crystal  space group  system  theory  remark  result
low-density amorphous InGaZnO₄ (5.53 g/cm³)  -  Zn atom (bonded to 4 O; 3.25 Å from the defect) at an O vacancy holding two H (charge 0; as two H on metals; the missing O was bonded to 3 In and 1 Ga; nearest metals Ga at 1.9 Å, In at 2.3 Å, In at 2.4 Å, In at 2.8 Å and In at 3.6 Å)  LAK on r2SCAN geometries  such values missed their lab check; a learned potential made the glass; includes a lasting rearrangement of the glass  ⁶⁷Zn NMR quadrupolar coupling parameter C_Q 23.5 MHz
clean Cu(111)  -  reaction Ru(tmm)(CO)3 → Ru(tmm)(CO)2* + CO* (Ru(tmm)(CO)3 = tricarbonyl(trimethylenemethane)ruthenium) at a full inhibitor layer of CF3COOH (bound by CF3COOH → C2O2F3* + ½ H2; 6.1 per nm²), lateral cell area: 1.48 nm²  r2SCAN+rVV10  not checked against measurements; a surface atom is drawn up, over an unknown barrier  final-state energy with products adsorbed, relative to reactants at infinite separation 1.82 eV
the reaction Ru(chd)* → Ru* + chd* on Ru(10-15)  -  chd: 1,3-cyclohexadiene  RPBE//rev-vdW-DF2  -  E_TS − E_IS, with the adsorbed reactant as initial state 0.56 eV
tantalum carbide (TaC)  Fm-3m  vacancy-mediated Ni diffusion, substituting for Ta, as a complex with a vacant Ta site  r2SCAN  this method missed its lab check; a lower path may be missing  extrinsic diffusion activation energy (fixed vacancy concentration) 3.88 eV
gas-phase dissociation TeH(NMe2) → Te(NMe2) + H  -  -  r2SCAN-D4//ωB97X-D3(BJ)  not checked against measurements  bond strength (BDE, 0 K) 2.41 eV
surface step Ir(CH₂CHCH₂)* + O* → Ir* + CH₂CH(CH₂)O* on the Ir(111) surface  -  -  harmonic transition-state theory on rev-vdW-DF2  this method missed its lab check on barriers; the saddle is only one stage's, and another may be higher; DFT didn't follow the whole path  lg(k_f/s⁻¹) at 200 °C, site-normalised, unit coverages -5.4; lg(k_f/s⁻¹) at 300 °C, site-normalised, unit coverages -2.3; lg(k_f/s⁻¹) at 400 °C, site-normalised, unit coverages -0.2; log₁₀(k_−1/s⁻¹), reverse step, per site with θ = 1 for each reacting adsorbate, T = 300 °C 7.7
α-quartz silica  -  pair made of As substituting for Si and an O self-interstitial, q = +1, point group C1  r2SCAN  -  O-O bond distance at the defect site 1.473 Å; net μ_spin 0 μ_B
gas-phase reaction TiCl(OMe)3 → Ti(OMe)3 + Cl  -  -  PBE0-D3(BJ)  -  enthalpy of bond dissociation at 298 K 415.8 kJ mol⁻¹; ΔS(298 K, 1 bar) for the reaction 173 J/(mol K)
gas-phase reaction In(OtBu)3 → In(OtBu)2 + OtBu  -  -  a collision-limit estimate on ωB97M-V//PBE0-D3(BJ)  not checked against measurements  log10 of the upper-bound first-order rate constant (s⁻¹) in the high-pressure limit at 200 °C -13.6; log10 of the upper-bound first-order rate constant (s⁻¹) in the high-pressure limit at 300 °C -7.6; log10 of the upper-bound first-order rate constant (s⁻¹) in the high-pressure limit at 400 °C -3.3
the gas-phase reaction WPhCl5 → WCl5 + Ph  -  -  r2SCAN-D4//PBE0-D3(BJ)  not checked against measurements; spin-orbit coupling is treated only roughly  enthalpy of bond dissociation at 298 K 141.8 kJ mol⁻¹
a-HfO₂ on a-InGa₃Zn₂O₈  -  O atom (bonded to 2 Ga at 1.87 to 1.89 Å, 1 Zn at 2.13 Å and 1 In at 2.48 Å; 2.8 Å from the defect's centre; 5.0 Å into the amorphous InGa3Zn2O8 from the interface) at an O vacancy (charge +2; 2.5 Å into the amorphous InGa3Zn2O8 from the interface) in a stack  r2SCAN ΔSCF on HSE06 geometries  atoms' shifts narrowly missed their lab check; one small model of the interface; includes a wider rearrangement of the stack  ΔBE(O 1s) vs. the interior mean of defect-free amorphous InGa₃Zn₂O₈ 1.02 eV
Si–I pair (neutral atoms, isolated)  -  most stable electronic state found, E = 0 for the dissociated atoms  scalar-relativistic CCSD(T)  not checked against measurements  interaction potential at an internuclear distance of 1 Å 134.1 eV; interaction potential at an internuclear distance of 1.1 Å 92.02 eV; interaction potential at an internuclear distance of 1.2 Å 63.81 eV; interaction potential at an internuclear distance of 1.3 Å 43.88 eV; interaction potential at an internuclear distance of 1.4 Å 29.47 eV; interaction potential at an internuclear distance of 1.5 Å 19.08 eV